According to PBEsol, intermetallic Ti4RhAg in P4/mmm, no. 123 has an ab-plane ρ × λ of 13.44 10⁻¹⁶ Ω m², an out-of-plane (c-axis) ρλ product of 21.77 10⁻¹⁶ Ω m², a ν (Hill average) of 0.304, a polycrystalline P-wave velocity of 5.756 km/s, a vt (polycrystal) of 3.052 km/s and a Debye characteristic temperature from elastic data of 404.4 K.
According to PBEsol, intermetallic HfW in P4/nmm, no. 129 has an ab-plane ρ × λ of 5.772 10⁻¹⁶ Ω m² and an out-of-plane (c-axis) ρλ product of 13.62 10⁻¹⁶ Ω m².
According to r²SCAN, the molybdenum ruthenium germanide MoRuGe in P-6m2, no. 187 has an ab-plane ρ × λ of 13.11 10⁻¹⁶ Ω m² and an out-of-plane (c-axis) ρλ product of 16.17 10⁻¹⁶ Ω m².
At the PBEsol level, ordered LaTe0.5S0.5 in R-3m, no. 166 shows an ab-plane ρ × λ of 29.75 10⁻¹⁶ Ω m², a ν (Hill average) of 0.292, a polycrystalline P-wave velocity of 4.319 km/s, a vt (polycrystal) of 2.341 km/s and a Debye characteristic temperature from elastic data of 255.1 K.
At the r²SCAN level, the zirconium nitride Zr2N in P-3m1, no. 164 shows an ab-plane ρ × λ of 11.24 10⁻¹⁶ Ω m² and an out-of-plane (c-axis) ρλ product of 10.13 10⁻¹⁶ Ω m².
According to PBEsol, Hf4Al in I4/m has an ab-plane ρ × λ of 12.03 10⁻¹⁶ Ω m², an out-of-plane (c-axis) ρλ product of 11.13 10⁻¹⁶ Ω m², a ν (Hill average) of 0.293, a polycrystalline P-wave velocity of 3.855 km/s, a vt (polycrystal) of 2.086 km/s and a Debye characteristic temperature from elastic data of 254.2 K.
According to r²SCAN, HfZrInGa in P4mm has an ab-plane ρ × λ of 10.02 10⁻¹⁶ Ω m² and an out-of-plane (c-axis) ρλ product of 36.77 10⁻¹⁶ Ω m².
According to r²SCAN, intermetallic Sr2LaNi in P4mm, no. 99 has an ab-plane ρ × λ of 20.80 10⁻¹⁶ Ω m² and an out-of-plane (c-axis) ρλ product of 23.12 10⁻¹⁶ Ω m².
According to r²SCAN, CaF2-type nickel disilicide (+2.4% isotropic strain within the (111) plane) has an ab-plane ρ × λ of 12.42 10⁻¹⁶ Ω m², an out-of-plane (c-axis) ρλ product of 15.51 10⁻¹⁶ Ω m², a total energy per atom referenced to zero strain of 14.24 meV atom⁻¹ and an average in-plane stress (tensile positive) of 6.771 GPa.
At the BEEF-vdW level, Ti3Ru in P4/mmm shows an ab-plane ρ × λ of 7.085 10⁻¹⁶ Ω m², an out-of-plane (c-axis) ρλ product of 11.34 10⁻¹⁶ Ω m² and a ΔE relative to Immm of 38.72 meV atom⁻¹.
According to AM05, platinum (uniaxial strain ∥ [111]: +3%) has an ab-plane ρ × λ of 3.393 10⁻¹⁶ Ω m², an out-of-plane (c-axis) ρλ product of 3.893 10⁻¹⁶ Ω m², a total energy per atom referenced to zero strain of 8.845 meV atom⁻¹ and a uniaxial stress (+ tensile, − compressive) of 6.598 GPa.
At the PBEsol level, the niobium nickel silicide NbNiSi in P4/nmm, no. 129 shows an ab-plane ρ × λ of 14.43 10⁻¹⁶ Ω m², an out-of-plane (c-axis) ρλ product of 6.474 10⁻¹⁶ Ω m², a ν (Hill average) of 0.281, a polycrystalline P-wave velocity of 7.025 km/s, a vt (polycrystal) of 3.880 km/s and a Debye characteristic temperature from elastic data of 542.9 K.
At the r²SCAN level, ordered CuIn0.5Ga0.5 in P4/mmm, no. 123 (with the lattice vectors of Ir2InGa) shows an ab-plane ρ × λ of 8.601 10⁻¹⁶ Ω m² and an out-of-plane (c-axis) ρλ product of 6.990 10⁻¹⁶ Ω m².
According to PBEsol, Ta4MoPd in P4/mmm has an ab-plane ρ × λ of 9.323 10⁻¹⁶ Ω m², an out-of-plane (c-axis) ρλ product of 11.16 10⁻¹⁶ Ω m², a ν (Hill average) of 0.367, a polycrystalline P-wave velocity of 4.534 km/s, a vt (polycrystal) of 2.075 km/s and a Debye characteristic temperature from elastic data of 272.1 K.
According to r²SCAN, intermetallic BaAlCu2 in R3m, no. 160 (with the lattice vectors of BaMgCu2) has an ab-plane ρ × λ of 10.86 10⁻¹⁶ Ω m² and an out-of-plane (c-axis) ρλ product of 43.33 10⁻¹⁶ Ω m².
At the PBEsol level, Pd2InAl in P4/mmm shows an ab-plane ρ × λ of 8.630 10⁻¹⁶ Ω m², an out-of-plane (c-axis) ρλ product of 11.67 10⁻¹⁶ Ω m², a ν (Hill average) of 0.360, a polycrystalline P-wave velocity of 4.708 km/s, a vt (polycrystal) of 2.204 km/s and a Debye characteristic temperature from elastic data of 295.5 K.